Computed values

| Crystal | Symmetry | Case | Method | Remark | Result |
|---|---|---|---|---|---|
| NO* + * → N* + O* on Cu(111), with * a surface site | - | - | RPBE//rev-vdW-DF2 | not checked against measurements | reaction energy for separately adsorbed reactants and products 0.19 eV |
| bare AlN(10-10) | - | C atom (bonded to 3 H and N; one of 4 alike) of intact adsorbed SiMe2(NMe2)2, coverage 1.08 per nm² | r2SCAN on r2SCAN+rVV10 geometries | at best metastable, as a reacted form is lower | atoms-in-molecules (AIM) charge on C in the ground state 0.24 e; Bader atomic charge q(C) in the core-hole final state, hole charge counted -0.81 e; increase in the adsorbate's Bader electron population with the core hole (an overestimate of the charge transfer) 0.14; initial-state C 1s CLS range over like atoms (max − min) 0.12 eV |
| amorphous InGaZnO4 surface with OH at an areal density of 6.9 nm⁻² | - | I atom (bonded to Zn of the surface; accepting an H bond from O) of reacted SiH2I2 (split into SiH2 (on O), I (on Zn) and I (on In)), adsorbed at a surface density of 0.86 × 10¹⁴ per cm² | PBEsol ΔSCF on r2SCAN+rVV10 geometries | its lab check passed, but had no case like this; one small patch, and a learned potential made the glass; the surface is metastable, as it has a lower form; other products may be lower | EB(I 3d5/2) (adsorbate-free surface E_vac = 0, calibrated to one experimental line) 623.92 eV |
| La:ZrO2, tetragonal P42/nmc, 6.25% cation-site substitution with 1.56% compensating and 3.12% additional uncompensated O-site vacancies | - | cell and ions relaxed to zero stress, single Zr30La2O61 SQS cell | r2SCAN+rVV10 | - | mean Bader net atomic charge on lanthanum 2.15 e; mean Bader net atomic charge on zirconium 2.61 e; mean Bader net atomic charge on oxygen -1.36 e |
| TiSi (titanium monosilicide) | Pnma | randomly located silicon vacancy defects (V_Si), 12% of Si sites, equivalent to 6.2 per 100 total lattice sites | r2SCAN on PBEsol geometries | - | approximate relative contribution of titanium to the PDOS at EF 97 %; approximate relative contribution of silicon to the PDOS at EF 3 % |
| 4H-carborundum | - | Ni atom occupying a Si lattice site (Ni_Si), 4H polytype, charge +1, spin 1/2, on the hexagonal site of Si, about Cs symmetry, nucleus: Si with 4 C at 1.87 to 1.90 Å, 3.13 Å from the atom with the most spin | DFT-HSE06 | - | N↑ − N↓ in the atom's Voronoi cell 0.011 electrons; s-orbital spin population in the atom's PAW sphere 0.002 electrons; site-projected net spin of p character (PAW sphere) 0.005 electrons; integrated d spin density inside the atomic PAW sphere 0.001 electrons |
| OH/NH-covered β-Si3N4(0001), with 6.0 OH nm⁻² and 6.0 NH nm⁻² | - | bis(acetylacetonato)dicarbonylruthenium adsorbed, simulation cell cross-section 1.50 nm² | ωB97M-V//r2SCAN+rVV10 | not checked against measurements; the slab has a lower form | ΔE_ads for the molecularly adsorbed state (negative = stable) -0.97 eV |
| Ru (elemental ruthenium) | P63/mmc | close-packed steps, alternately of type A and type B, between (0001) terraces, non-reconstructed (0 1 -1 12) vicinal with single-height steps separating terraces of width 14.0 Å, per-step average over the alternating pair | RPBE on rescaled PBEsol geometries | the same calculation in r2SCAN+rVV10 missed its lab check; not converged with the slab's thickness or the k-mesh | ledge formation energy per edge repeat unit 509 meV; step line energy 186.6 meV/Å |
| Hf(NEt2)4 adsorbed on α-cristobalite SiO2(101) with 4.9 single silanols per nm² | - | associative (non-dissociative) adsorption at 0.61 nm⁻² | r2SCAN+rVV10 | this method missed its lab check; at best metastable, as a reacted form is lower in r2SCAN+rVV10 | adsorption energy E_ads (negative = exothermic) -1.19 eV |
| gaseous AsCl2(OEt) | - | name: dichloro(ethoxy)arsine | binary-encounter-Bethe (BEB) theory on Hartree-Fock orbitals with an ωB97M-V threshold | not checked against measurements | k_ion (Maxwellian electrons, kBT = 2 eV) 2.2e-16 m³/s; k_ion (Maxwellian electrons, kBT = 3 eV) 2.2e-15 m³/s; k_ion (Maxwellian electrons, kBT = 5 eV) 1.7e-14 m³/s; k_ion (Maxwellian electrons, kBT = 10 eV) 1e-13 m³/s |
| amorphous WO3 with 4.1 OH per nm² (a model of tungsten's native oxide) | - | (1-ethyl-1,4-cyclohexadiene)(ethylbenzene)ruthenium adsorbed, 1.46 nm² cell | r2SCAN+rVV10 | not checked against measurements; an electron probably moves on adsorption; crowded by its periodic images; may be too low, as electrons probably enter the slab's coarsely sampled conduction band; one patch of a glass that a learned potential made; the adsorbed molecule is an ion | ΔE_ads for the molecularly adsorbed state (negative = stable) -1.23 eV |
| bare Co(0001) | - | reaction Hf(NMe2)4 → C8H23HfN4* + H* (by C-H scission; Hf(NMe2)4 = tetrakis(dimethylamido)hafnium) at a full inhibitor layer of 3-hexyne (bound by hexyne → C6H9* + ½ H2; 3.4 per nm²), less one molecule per cell,, 1.47 nm² cell, gas at 10 Pa | transition-state theory on optB88-vdW//r2SCAN+rVV10 | not checked against measurements; assumes that the H is carried off; with estimated vibrations | log10 of the net rate per site in s⁻¹ at 150 °C, ignoring competing reactions -5.4; log10 of the net rate per site in s⁻¹ at 250 °C, ignoring competing reactions -5.4; log10 of the net rate per site in s⁻¹ at 350 °C, ignoring competing reactions -5.4 |
| free-standing (010) slab of polar orthorhombic (Pca21) HfO2 with 6 cation layers | - | polar axis along c, 2 HF adsorbed on each surface per 26 Å² cell | r2SCAN+rVV10 | not checked against measurements | interlayer relaxation between cation layers 1 and 2 relative to the bulk (numbered from the surface, averaged over both faces) -0.3 %; interlayer relaxation between cation layers 2 and 3 relative to the bulk (numbered from the surface, averaged over both faces) 0.1 %; interlayer relaxation between cation layers 3 and 4 relative to the bulk (numbered from the surface, averaged over both faces) 0.0 % |
| otherwise clean silicon (001)-(2×1) surface | - | reaction GeH3* → GeH2* + H* (decomposition of an adsorbed fragment; the group's H moves to a surface Si atom that is bonded to its site, and its Ge atom bonds to a surface Si atom that is bonded to its site) at neighbouring atoms of two dimers in one row (Si-GeH3 and Si-H), periodic surface cell, 2.36 nm² | r2SCAN+rVV10 | this method missed its lab check on barriers; a state with two lone dangling bonds may have a lower, spin-polarized form; the path was followed in a higher electronic state | Ea 0.48 eV; reverse barrier 0.79 eV |
| the gas-phase dissociation HfI(NMe2)2⁺ → HfI(NMe2) + NMe2⁺ | - | - | ωB97M-V//ωB97X-D3(BJ) | not checked against measurements; a ground state's spin is unsure; the ion is taken intact, though it has a lower isomer | D(0 K) 6.78 eV |
| oxygen-deficient, strontium-doped HfO2 in the polar Pca21 structure (compensating vacancies on 3.12% of O sites, dopants on 6.25% of cation sites and filling adjacent cation layers one by one along the c axis) | - | fully relaxed Hf30Sr2O62 supercell, single-domain, x_1 along the long axis and x_3 along P, with P referenced to fluorite | r2SCAN+rVV10 | not checked against measurements | d33 -2.1 pm/V; d31 -0.5 pm/V; d32 -6.2 pm/V; d15 -1.4 pm/V; d24 6.0 pm/V; substrate-clamped piezoelectric response d33,f along c -4.01 pm/V |